Task: estimate the DFT (r2SCAN) result for a neutral Cl vacancy in YH₂Cl (P6/mmm, No. 191) (supercell of 32 atoms).
Answer: mean outward shift of the defect site's first shell of neighbours 0.090 Å and largest shift of a host atom 0.090 Å